* Pt2AgZn (Pmmm), ε_biax = +2% in the (100) plane: PET-MAD-S 1.6 (machine-learned potential) volume per atom 15.7 Å3/atom
* In3P2As (P-3m1): DFT-PBEsol E_f -0.04 eV/atom
* RuCo2NiSi8 (Pmmm), +3.6% shear strain between [010] and [100]: GFN1-xTB (tight binding) (remark: doubtful: it relaxed to a cell whose proportions differ from the given one's by over 8%) strain energy 2.615 meV atom⁻¹, shear stress 1.551 GPa
* rock-salt RbCl (Fm-3m): GLLB-SC calculated band gap E_g 9.76 eV [measured: band gap = 8.29 eV]
* K2HfF6 (C2/c), +2% biaxial strain in the (001) plane: DFT-PBEsol distance from Hf to its farthest first-shell neighbor 2.204 Å, out-of-plane strain normal to (001) -1.405 %
* Ti8Al4CN3 (P2/m): DFT (r2SCAN) (remark: doubtful: the average over energy may be far from the value at the Fermi level itself, and can even change the other way) density of states within about 0.4 eV of the Fermi energy 0.427 states/eV per atom
* GaAl2PAs2 (P3m1), pressurized to 1.5 GPa: GLLB-SC calculated minimum direct energy gap 2.508 eV
* Cu2NiO3 (P42/mmc), [110] axis strained uniaxially by +2.4%: MS2 density of states within about 0.4 eV of the Fermi energy 0.618 states/eV per atom
* Nb3Mo3CuAl (R3), strained +3.6% in shear between [11-20] and [0001]: DFT-PBEsol average nearest-neighbor distance 2.549 Å, minimum distance from Mo to its nearest neighbors 2.454 Å, distance from Mo to its farthest first-shell neighbor 3.157 Å
* Ge3C5 (P-43m): GFN1-xTB (tight binding) C44 165.0 GPa
* ordered GaP0.5As0.5 (F-43m): B3LYP (remark: doubtful: it includes the strain energy of another functional's geometry) ΔE vs. P-4m2 order 1.482 meV atom⁻¹
* vacancy-ordered double perovskite caesium hexachloroplatinate, uniaxially strained by +1% along [111], zero transverse strain: DFT (LDA) m_e* 0.80 m0
* ordered Hf0.5Zr0.5GeS4 (P2): DFT-PBEsol (remark: doubtful: it relaxed to a cell whose proportions differ from the given one's by over 8%) hole effective mass (harmonic mean over directions) 0.758 m0
* Co2Pd (P-3m1), [0001] axis strained uniaxially by +0.75%: PET-OMat-S (machine-learned potential) strain energy 0.650 meV atom⁻¹, axial stress under uniaxial loading (tensile positive) 2.181 GPa
* trigonal tellurium (P3221): DFT-PBE unit cell dimension a 4.505 Å, lattice parameter c 5.958 Å, ρ 6.071 g/cm^3, average nearest-neighbor distance 2.896 Å [measured: a = 4.457, c = 5.929 Å (hexagonal (A8), 293 K), density = 6.24 g/cm³ (hexagonal-rhombohedral, metallic)]
* ZrTi2Si2Ge (Cmmm), [100] axis strained uniaxially by -0.75%: rev-vdW-DF2 density of states within about 0.2 eV of the Fermi energy 0.555 states/eV per atom, strain energy 0.418 meV atom⁻¹, axial stress under uniaxial loading (tensile positive) -1.097 GPa